First-principles data

HSE06 on r2SCAN geometries predicts that an O atom (bonded to 1 Ga and 3 Zn; 3.66 Å from the defect) at an O vacancy holding one H (charge +1; as H on metal; the missing O was bonded to 2 Ga and 1 Zn; nearest metals Ga at 1.7 Å, Zn at 2.0 Å, Ga at 2.9 Å, Zn at 3.1 Å and Ga at 3.4 Å) in amorphous gallium zinc oxide with an atomic Ga:Zn ratio of 1:5 (remark: such values missed their lab check; a learned potential made the glass) has a ¹⁷O QCC (C_Q) of -2.96 MHz.

HSE06 on r2SCAN geometries gives an O atom (bonded to 3 Ga; 3.09 Å from the defect) at an O vacancy with one H 2.4 Å away (charge -1; as H on metal; the missing O was bonded to 3 Ga; the metals nearest to the vacant site are Ga at 1.5 Å, Ga at 1.7 Å, Ga at 2.1 Å, Ga at 3.1 Å and Zn at 3.4 Å) in amorphous gallium zinc oxide with an atomic Ga:Zn ratio of 5:1 (remark: such values missed their lab check; a learned potential made the glass; metals trap two of the electrons) a ¹⁷O QCC (C_Q) of 3.86 MHz.

HSE06 on r2SCAN geometries predicts that an O atom (bonded to 4 In; 3.15 Å from the defect) at interstitial H (charge -1; as a hydroxyl; nearest metals In at 2.4 Å, In at 2.6 Å, In at 2.6 Å, In at 2.9 Å and In at 2.9 Å) in In2O3 in the amorphous phase (remark: such values missed their lab check; a learned potential made the glass; it may ionize in a larger cell; metals trap two of the electrons, and in HSE06 such forms are almost never as stable as charge +1; includes a lasting rearrangement of the glass) has a ¹⁷O QCC (C_Q) of -2.58 MHz.

HSE06 on r2SCAN geometries predicts that an O atom (bonded to 3 Ga; 2.91 Å from the defect) at an O vacancy with one H 2.5 Å away (charge +1; as H on metal; the missing O was bonded to 3 Ga; the metals nearest to the vacant site are Ga at 1.8 Å, Ga at 2.2 Å, Ga at 2.3 Å, Zn at 2.8 Å and Ga at 3.1 Å) in amorphous InGaZnO_x (In/Ga/Zn molar ratio 1/4/1) (remark: such values missed their lab check; a learned potential made the glass) has a ¹⁷O QCC (C_Q) of 5.59 MHz.

LAK on r2SCAN geometries predicts that an O atom (bonded to 2 In and 1 Ga; 2.99 Å from the defect) at interstitial H (charge -1; as a hydroxyl; nearest metals In at 2.4 Å, In at 2.5 Å, In at 2.7 Å, In at 2.9 Å and Ga at 3.2 Å) in amorphous InGaZnO_x (In/Ga/Zn molar ratio 10/1/1) (remark: such values missed their lab check; a learned potential made the glass; it may ionize in a larger cell; metals trap two of the electrons, and in HSE06 such forms are almost never as stable as charge +1; includes a lasting rearrangement of the glass) has a ¹⁷O QCC (C_Q) of 4.59 MHz.

HSE06 on r2SCAN geometries predicts that an O atom (bonded to 1 In and 2 Ga at 1.86 to 2.06 Å) in amorphous indium gallium oxide with an atomic In:Ga ratio of 1:2 (defect-free, melt-quenched sample 6) (remark: such values missed their lab check; a learned potential made the glass) has a ¹⁷O QCC (C_Q) of 5.64 MHz.

LAK on r2SCAN geometries gives an O atom (bonded to 4 In; 3.46 Å from the defect) at an O vacancy (charge 0; the missing O was bonded to 4 In; nearest metals In at 1.9 Å, In at 1.9 Å, In at 2.3 Å, In at 2.4 Å and In at 3.8 Å) in amorphous indium zinc oxide with an atomic In:Zn ratio of 5:1 (remark: such values missed their lab check; a learned potential made the glass; it may ionize in a larger cell) a ¹⁷O QCC (C_Q) of 2.67 MHz.

LAK on r2SCAN geometries predicts that an O atom (bonded to 1 In, 1 Ga and 2 Zn; 2.79 Å from the defect) at interstitial H (charge +1; as a hydroxyl; nearest metals Zn at 2.4 Å, Zn at 2.4 Å, Zn at 2.4 Å, Zn at 2.6 Å and In at 2.7 Å) in amorphous InGaZnO_x (In/Ga/Zn molar ratio 1/1/4) (remark: such values missed their lab check; a learned potential made the glass; includes a lasting rearrangement of the glass) has a ¹⁷O QCC (C_Q) of -3.25 MHz.

HSE06 on r2SCAN geometries predicts that an O atom (bonded to 3 Ga; 3.26 Å from the defect) at an O vacancy holding one H (charge -1; as H on metal; the missing O was bonded to 3 Ga; nearest metals Ga at 1.7 Å, Ga at 1.9 Å, Ga at 2.1 Å, Ga at 3.1 Å and Ga at 3.3 Å) in amorphous Ga2O3 (remark: such values missed their lab check; a learned potential made the glass; metals trap two of the electrons; includes a lasting rearrangement of the glass) has a ¹⁷O QCC (C_Q) of 5.19 MHz.

HSE06 on r2SCAN geometries predicts that an O atom (bonded to 2 Ga and 1 Zn; 3.26 Å from the defect) at interstitial H (charge -1; as H on metal; nearest metals Ga at 1.7 Å, Ga at 1.8 Å, Zn at 2.7 Å, Zn at 3.0 Å and Ga at 3.1 Å) in amorphous gallium zinc oxide with an atomic Ga:Zn ratio of 2:1 (remark: such values missed their lab check; a learned potential made the glass; usually not the lowest form at this charge) has a ¹⁷O QCC (C_Q) of 6.13 MHz.

DFT (r2SCAN) gives an O atom (bonded to 3 Ga at 1.83 to 2.09 Å) in amorphous indium gallium oxide with an atomic In:Ga ratio of 1:5 (defect-free, melt-quenched sample 4) (remark: such values missed their lab check; a learned potential made the glass; the sign means little, as η is near 1) a ¹⁷O QCC (C_Q) of 5.50 MHz and a quadrupole asymmetry parameter η of 0.90.

DFT (r2SCAN) predicts that an O atom (bonded to 2 In and 1 Ga at 1.86 to 2.20 Å) in amorphous indium gallium oxide with an atomic In:Ga ratio of 1:1 (defect-free, melt-quenched sample 7) (remark: such values missed their lab check; a learned potential made the glass) has a ¹⁷O QCC (C_Q) of 5.39 MHz and a quadrupole asymmetry parameter η of 0.79.

DFT (r2SCAN) predicts that an O atom (bonded to 1 In and 2 Zn; to 2 In and 2 Zn without the defect; 3.93 Å from the defect) at an O vacancy holding one H (charge -1; as H on metal; the missing O was bonded to 4 In; nearest metals In at 2.0 Å, In at 2.2 Å, In at 2.3 Å, In at 2.6 Å and Zn at 3.5 Å) in amorphous indium zinc oxide with an atomic In:Zn ratio of 2:1 (remark: such values missed their lab check; a learned potential made the glass; it may ionize in a larger cell; metals trap two of the electrons, and in HSE06 such forms are almost never as stable as charge +1; the sign means little, as η is near 1) has a ¹⁷O QCC (C_Q) of 3.47 MHz and a quadrupole asymmetry parameter η of 0.92.

LAK on r2SCAN geometries predicts that an O atom (bonded to 1 In and 2 Zn; 3.64 Å from the defect) at interstitial H (charge -1; as a hydroxyl; nearest metals Zn at 2.4 Å, Zn at 2.5 Å, Zn at 2.7 Å, Zn at 2.8 Å and In at 2.8 Å) in amorphous indium zinc oxide with an atomic In:Zn ratio of 1:5 (remark: such values missed their lab check; a learned potential made the glass; it may ionize in a larger cell; metals trap two of the electrons, and in HSE06 such forms are almost never as stable as charge +1; includes a lasting rearrangement of the glass; the sign means little, as η is near 1) has a ¹⁷O QCC (C_Q) of -3.05 MHz.

HSE06 on r2SCAN geometries gives an O atom (bonded to 1 In and 2 Ga; 3.90 Å from the defect) at an O vacancy (charge 0; the missing O was bonded to 3 In; nearest metals In at 1.8 Å, In at 2.0 Å, In at 2.5 Å, Zn at 3.4 Å and Ga at 3.5 Å) in amorphous InGaZnO_x (In/Ga/Zn molar ratio 2/3/1) (remark: such values missed their lab check; a learned potential made the glass) a ¹⁷O QCC (C_Q) of 4.39 MHz.

DFT (r2SCAN) predicts that an O atom (bonded to 3 In and 1 Ga; 3.31 Å from the defect) at an O vacancy (charge +2; the missing O was bonded to 2 In and 1 Ga; nearest metals In at 2.2 Å, In at 2.2 Å, Ga at 2.9 Å, In at 3.1 Å and Ga at 3.2 Å) in amorphous In-Ga oxide (In:Ga = 2:1) (remark: such values missed their lab check; a learned potential made the glass; the sign means little, as η is near 1) has a ¹⁷O QCC (C_Q) of -2.23 MHz and a quadrupole asymmetry parameter η of 0.93.